Computed values

Ru + Cs system (two neutral atoms in free space), projectile: Ru, target: Cs at rest, energy: lab frame, scattering: classical, potential: repulsive part, state: lowest found
functional: scalar-relativistic r2SCAN
remark: not checked against measurements
nuclear stopping cross-section ε_n at an incident energy of 176 eV: 464 eV Å²
nuclear stopping cross-section ε_n at an incident energy of 528 eV: 914 eV Å²
nuclear stopping cross-section ε_n at an incident energy of 1760 eV: 1710 eV Å²
nuclear stopping cross-section ε_n at an incident energy of 5281 eV: 2790 eV Å²

Ca + Ta system (two neutral atoms in free space), projectile: Ca, target: Ta at rest, energy: lab frame, scattering: classical, potential: repulsive part, state: lowest found
functional: scalar-relativistic r2SCAN
remark: not checked against measurements
nuclear stopping cross-section ε_n at an incident energy of 122 eV: 153 eV Å²
nuclear stopping cross-section ε_n at an incident energy of 366 eV: 286 eV Å²
nuclear stopping cross-section ε_n at an incident energy of 1221 eV: 522 eV Å²
nuclear stopping cross-section ε_n at an incident energy of 3664 eV: 820 eV Å²

an isolated pair of neutral Ga and Se atoms, lowest electronic state found, classical scattering by the repulsive part of the potential, Ga striking Se at rest, by laboratory energy
functional: scalar-relativistic r2SCAN
remark: not checked against measurements
nuclear stopping cross-section ε_n at an incident energy of 188 eV: 354 eV Å²
nuclear stopping cross-section ε_n at an incident energy of 565 eV: 670 eV Å²
nuclear stopping cross-section ε_n at an incident energy of 1883 eV: 1260 eV Å²
nuclear stopping cross-section ε_n at an incident energy of 5649 eV: 1950 eV Å²

Be + C system (two neutral atoms in free space), projectile: C, target: Be at rest, energy: lab frame, scattering: classical, potential: repulsive part, state: lowest found
functional: scalar-relativistic r2SCAN
remark: not checked against measurements
nuclear stopping cross-section ε_n at an incident energy of 233 eV: 103 eV Å²
nuclear stopping cross-section ε_n at an incident energy of 700 eV: 132 eV Å²
nuclear stopping cross-section ε_n at an incident energy of 2333 eV: 148 eV Å²
nuclear stopping cross-section ε_n at an incident energy of 6998 eV: 125 eV Å²

an isolated pair of neutral Cu and Br atoms, lowest electronic state found, classical scattering by the repulsive part of the potential, Br striking Cu at rest, by laboratory energy
functional: scalar-relativistic r2SCAN
remark: not checked against measurements
nuclear stopping cross-section ε_n at an incident energy of 226 eV: 404 eV Å²
nuclear stopping cross-section ε_n at an incident energy of 677 eV: 779 eV Å²
nuclear stopping cross-section ε_n at an incident energy of 2257 eV: 1470 eV Å²
nuclear stopping cross-section ε_n at an incident energy of 6772 eV: 2260 eV Å²

K + Sn system (two neutral atoms in free space), projectile: K, target: Sn at rest, energy: lab frame, scattering: classical, potential: repulsive part, state: lowest found
functional: scalar-relativistic r2SCAN
remark: not checked against measurements
nuclear stopping cross-section ε_n at an incident energy of 133 eV: 232 eV Å²
nuclear stopping cross-section ε_n at an incident energy of 399 eV: 406 eV Å²
nuclear stopping cross-section ε_n at an incident energy of 1329 eV: 696 eV Å²
nuclear stopping cross-section ε_n at an incident energy of 3988 eV: 1030 eV Å²

an isolated pair of neutral Br and Bi atoms, lowest electronic state found, classical scattering by the repulsive part of the potential, Br striking Bi at rest, by laboratory energy
functional: scalar-relativistic r2SCAN
remark: not checked against measurements
nuclear stopping cross-section ε_n at an incident energy of 138 eV: 305 eV Å²
nuclear stopping cross-section ε_n at an incident energy of 415 eV: 580 eV Å²
nuclear stopping cross-section ε_n at an incident energy of 1382 eV: 1090 eV Å²
nuclear stopping cross-section ε_n at an incident energy of 4147 eV: 1790 eV Å²

C + Re system (two neutral atoms in free space), projectile: Re, target: C at rest, energy: lab frame, scattering: classical, potential: repulsive part, state: lowest found
functional: scalar-relativistic r2SCAN
remark: not checked against measurements
nuclear stopping cross-section ε_n at an incident energy of 1650 eV: 484 eV Å²
nuclear stopping cross-section ε_n at an incident energy of 4951 eV: 892 eV Å²
nuclear stopping cross-section ε_n at an incident energy of 16503 eV: 1490 eV Å²
nuclear stopping cross-section ε_n at an incident energy of 49509 eV: 2100 eV Å²

He + Mn system (two neutral atoms in free space), projectile: Mn, target: He at rest, energy: lab frame, scattering: classical, potential: repulsive part, state: lowest found
functional: scalar-relativistic r2SCAN
remark: not checked against measurements
nuclear stopping cross-section ε_n at an incident energy of 1473 eV: 223 eV Å²
nuclear stopping cross-section ε_n at an incident energy of 4418 eV: 315 eV Å²
nuclear stopping cross-section ε_n at an incident energy of 14726 eV: 411 eV Å²
nuclear stopping cross-section ε_n at an incident energy of 44177 eV: 415 eV Å²

He + Cu system (two neutral atoms in free space), projectile: He, target: Cu at rest, energy: lab frame, scattering: classical, potential: repulsive part, state: lowest found
functional: scalar-relativistic r2SCAN
remark: not checked against measurements
nuclear stopping cross-section ε_n at an incident energy of 106 eV: 13.6 eV Å²
nuclear stopping cross-section ε_n at an incident energy of 319 eV: 19.9 eV Å²
nuclear stopping cross-section ε_n at an incident energy of 1063 eV: 26.6 eV Å²
nuclear stopping cross-section ε_n at an incident energy of 3189 eV: 28.8 eV Å²

an isolated pair of neutral Ga and Xe atoms, lowest electronic state found, classical scattering by the repulsive part of the potential, Ga striking Xe at rest, by laboratory energy
functional: scalar-relativistic r2SCAN
remark: not checked against measurements
nuclear stopping cross-section ε_n at an incident energy of 153 eV: 338 eV Å²
nuclear stopping cross-section ε_n at an incident energy of 459 eV: 624 eV Å²
nuclear stopping cross-section ε_n at an incident energy of 1531 eV: 1160 eV Å²
nuclear stopping cross-section ε_n at an incident energy of 4593 eV: 1820 eV Å²

Kr + Au system (two neutral atoms in free space), projectile: Kr, target: Au at rest, energy: lab frame, scattering: classical, potential: repulsive part, state: lowest found
functional: scalar-relativistic r2SCAN
remark: not checked against measurements
nuclear stopping cross-section ε_n at an incident energy of 143 eV: 304 eV Å²
nuclear stopping cross-section ε_n at an incident energy of 428 eV: 595 eV Å²
nuclear stopping cross-section ε_n at an incident energy of 1425 eV: 1140 eV Å²
nuclear stopping cross-section ε_n at an incident energy of 4276 eV: 1880 eV Å²

O + Lu system (two neutral atoms in free space), projectile: O, target: Lu at rest, energy: lab frame, scattering: classical, potential: repulsive part, state: lowest found
functional: scalar-relativistic r2SCAN
remark: not checked against measurements
nuclear stopping cross-section ε_n at an incident energy of 109 eV: 44.7 eV Å²
nuclear stopping cross-section ε_n at an incident energy of 327 eV: 84.8 eV Å²
nuclear stopping cross-section ε_n at an incident energy of 1091 eV: 150 eV Å²
nuclear stopping cross-section ε_n at an incident energy of 3274 eV: 218 eV Å²

Na + Sb system (two neutral atoms in free space), projectile: Na, target: Sb at rest, energy: lab frame, scattering: classical, potential: repulsive part, state: lowest found
functional: scalar-relativistic r2SCAN
remark: not checked against measurements
nuclear stopping cross-section ε_n at an incident energy of 119 eV: 115 eV Å²
nuclear stopping cross-section ε_n at an incident energy of 357 eV: 209 eV Å²
nuclear stopping cross-section ε_n at an incident energy of 1189 eV: 342 eV Å²
nuclear stopping cross-section ε_n at an incident energy of 3566 eV: 484 eV Å²

H + Pb system (two neutral atoms in free space), projectile: Pb, target: H at rest, energy: lab frame, scattering: classical, potential: repulsive part, state: lowest found
functional: scalar-relativistic r2SCAN
remark: not checked against measurements
nuclear stopping cross-section ε_n at an incident energy of 20656 eV: 258 eV Å²
nuclear stopping cross-section ε_n at an incident energy of 61967 eV: 379 eV Å²
nuclear stopping cross-section ε_n at an incident energy of 206556 eV: 490 eV Å²
nuclear stopping cross-section ε_n at an incident energy of 619667 eV: 535 eV Å²

Ge + Xe system (two neutral atoms in free space), projectile: Ge, target: Xe at rest, energy: lab frame, scattering: classical, potential: repulsive part, state: lowest found
functional: scalar-relativistic r2SCAN
remark: not checked against measurements
nuclear stopping cross-section ε_n at an incident energy of 155 eV: 361 eV Å²
nuclear stopping cross-section ε_n at an incident energy of 466 eV: 661 eV Å²
nuclear stopping cross-section ε_n at an incident energy of 1553 eV: 1220 eV Å²
nuclear stopping cross-section ε_n at an incident energy of 4660 eV: 1900 eV Å²

He + In system (two neutral atoms in free space), projectile: In, target: He at rest, energy: lab frame, scattering: classical, potential: repulsive part, state: lowest found
functional: scalar-relativistic r2SCAN
remark: not checked against measurements
nuclear stopping cross-section ε_n at an incident energy of 2969 eV: 337 eV Å²
nuclear stopping cross-section ε_n at an incident energy of 8906 eV: 495 eV Å²
nuclear stopping cross-section ε_n at an incident energy of 29686 eV: 680 eV Å²
nuclear stopping cross-section ε_n at an incident energy of 89058 eV: 751 eV Å²

P + Nb system (two neutral atoms in free space), projectile: Nb, target: P at rest, energy: lab frame, scattering: classical, potential: repulsive part, state: lowest found
functional: scalar-relativistic r2SCAN
remark: not checked against measurements
nuclear stopping cross-section ε_n at an incident energy of 400 eV: 576 eV Å²
nuclear stopping cross-section ε_n at an incident energy of 1200 eV: 1050 eV Å²
nuclear stopping cross-section ε_n at an incident energy of 4000 eV: 1690 eV Å²
nuclear stopping cross-section ε_n at an incident energy of 11999 eV: 2440 eV Å²

Cr + Lu system (two neutral atoms in free space), projectile: Cr, target: Lu at rest, energy: lab frame, scattering: classical, potential: repulsive part, state: lowest found
functional: scalar-relativistic r2SCAN
remark: not checked against measurements
nuclear stopping cross-section ε_n at an incident energy of 130 eV: 176 eV Å²
nuclear stopping cross-section ε_n at an incident energy of 389 eV: 345 eV Å²
nuclear stopping cross-section ε_n at an incident energy of 1297 eV: 671 eV Å²
nuclear stopping cross-section ε_n at an incident energy of 3892 eV: 1100 eV Å²

As + Sr system (two neutral atoms in free space), projectile: Sr, target: As at rest, energy: lab frame, scattering: classical, potential: repulsive part, state: lowest found
functional: scalar-relativistic r2SCAN
remark: not checked against measurements
nuclear stopping cross-section ε_n at an incident energy of 217 eV: 493 eV Å²
nuclear stopping cross-section ε_n at an incident energy of 651 eV: 891 eV Å²
nuclear stopping cross-section ε_n at an incident energy of 2169 eV: 1570 eV Å²
nuclear stopping cross-section ε_n at an incident energy of 6508 eV: 2490 eV Å²

Ni + Rh system (two neutral atoms in free space), projectile: Rh, target: Ni at rest, energy: lab frame, scattering: classical, potential: repulsive part, state: lowest found
functional: scalar-relativistic r2SCAN
remark: not checked against measurements
nuclear stopping cross-section ε_n at an incident energy of 275 eV: 488 eV Å²
nuclear stopping cross-section ε_n at an incident energy of 826 eV: 937 eV Å²
nuclear stopping cross-section ε_n at an incident energy of 2753 eV: 1770 eV Å²
nuclear stopping cross-section ε_n at an incident energy of 8260 eV: 2900 eV Å²

system of two uncharged H atoms in free space, lowest electronic state found, classical scattering by the repulsive part of the potential, H striking H at rest, by laboratory energy
functional: scalar-relativistic r2SCAN
remark: not checked against measurements
nuclear stopping cross-section ε_n at an incident energy of 200 eV: 5.36 eV Å²

Ar + V system (two neutral atoms in free space), projectile: Ar, target: V at rest, energy: lab frame, scattering: classical, potential: repulsive part, state: lowest found
functional: scalar-relativistic r2SCAN
remark: not checked against measurements
nuclear stopping cross-section ε_n at an incident energy of 178 eV: 296 eV Å²
nuclear stopping cross-section ε_n at an incident energy of 535 eV: 506 eV Å²
nuclear stopping cross-section ε_n at an incident energy of 1784 eV: 828 eV Å²
nuclear stopping cross-section ε_n at an incident energy of 5353 eV: 1130 eV Å²

an isolated pair of neutral F and Lu atoms, lowest electronic state found, classical scattering by the repulsive part of the potential, Lu striking F at rest, by laboratory energy
functional: scalar-relativistic r2SCAN
remark: not checked against measurements
nuclear stopping cross-section ε_n at an incident energy of 1021 eV: 518 eV Å²
nuclear stopping cross-section ε_n at an incident energy of 3063 eV: 962 eV Å²
nuclear stopping cross-section ε_n at an incident energy of 10210 eV: 1710 eV Å²
nuclear stopping cross-section ε_n at an incident energy of 30629 eV: 2530 eV Å²